Calculated properties

HSE06 run on monoclinic As2 Cs2 F10 O1 [P2₁/m, #11] finished: ΔHf = -2.47 eV per atom
PBE run on hexagonal Er1 In1 Rh1 [P6̄2m, #189] finished: ΔHf = -0.74 eV per atom
PBE run on MgCO3 [Pmmn] finished: ΔHf = -1.93 eV per atom [observed: MgCO3 (R-3c): formation enthalpy = -1095.8 kJ/mol (298 K)]
r2SCAN run on rhombohedral lithium tetrahydroberyllate (Li₂BeH₄) [R3̄, #148] finished: ΔHf = -0.30 eV per atom
r2SCAN+rVV10 run on trigonal Cl6 Cr1 Cs2 Li1 [P3̄m1, #164] finished: ΔHf = -2.09 eV per atom
r2SCAN+rVV10 run on rhombohedral Ac3 Cs2 Po4 Sb1 [R3̄m, #166] finished: ΔHf = -1.52 eV per atom
r2SCAN run on Th2Sb [I4/mmm] finished: ΔHf = -0.74 eV per atom
r2SCAN+rVV10 run on triclinic copper(II) nitrate (Cu(NO₃)₂) [P1̄, #2] finished: ΔHf = -0.41 eV per atom [observed: Cu(NO3)2 (phase not stated): formation enthalpy = -302.9 kJ/mol (298 K)]